First-principles data

[DFT (r2SCAN)] Zn2Mo (Cmcm): V/N = 14.6 A^3/atom
[DFT (r2SCAN)] VCo2B (Pnma): largest atom-resolved magnetic moment = 0.76 μB, magnetisation μ_0M = 0.00 T, modulus of the electron spin polarization P(E_F) = 0.0 %, energy gain of the FM state over the most stable alternative spin configuration = -4.7 meV per magnetic atom
[DFT (r2SCAN)] PbBa3N (P4/mmm) (remark: the magnetic order is undecided): largest atom-resolved magnetic moment = 0.32 μB, magnetisation μ_0M = 0.06 T, modulus of the electron spin polarization P(E_F) = 71 %, energy gain of the FM state over the most stable alternative spin configuration = 0.0 meV per magnetic atom
[DFT (r2SCAN)] Cs2Sn2O3 (P21): net magnetization = 0.00 μ_B/atom
[DFT (PBEsol)] NaCoC2O6 (R-3): theoretical density = 3.47 g cm⁻³
[DFT (r2SCAN)] LaPd3Si2 (P6/mmm): ΔE_f = -0.76 eV per atom
[DFT (r2SCAN)] Rb3OCl (Cmcm): V/N = 30.4 A^3/atom
[Boltzmann equation in PET-MAD, on a structure that the potential relaxed and DFT didn't] PtHfSi (F-43m), temperature: 300: wave-like tunneling fraction of κ_L at 300 K from the Boltzmann transport equation with a machine learning potential = 0.0 %, relative contribution of four-phonon processes to the scattering of heat-carrying modes at 300 K, from the Boltzmann transport equation with a machine-learned potential = 6 %, phonon MFP at 50% of cumulative κ_L at 300 K from the Boltzmann transport equation with an MLIP = 153.2 nm